First-principles data

According to DFT-PBEsol, the band of the Hf-Cl stretch of Cl bonded to Hf (mixed with the motion of the slab's own bonds; the lower in wavenumber of 2 such; one mode per cell) at the reacting site after the step N-H* + HfCl4 → N-HfCl3* + HCl on silicon (100)-(2×1) surface with one NH2 group and one hydrogen atom per dimer and the groups lined up on one side of the row (1.2 nm² surface cell) (remark: the product may have lower forms; less sure, as it couples to atoms that were held) has a ν̃_harm of 301 cm^-1.

According to r2SCAN+rVV10, the band of the O-H stretch of hydrogen-bonded OH bonded to Si (the lower in wavenumber of 2 such; one mode per cell) at the reacting site before the step O-H* + SiMe2(NMe2)2 → O-SiMe(NMe2)2* + CH4 on amorphous SiO2 with 4.1 OH per nm² (1.5 nm² cell) (remark: such values missed their lab check in r2SCAN+rVV10; one small patch, and a learned potential made the glass) has a ν̃_harm of 3443 cm^-1 and a harmonic frequency with H replaced by D of 2510 cm^-1.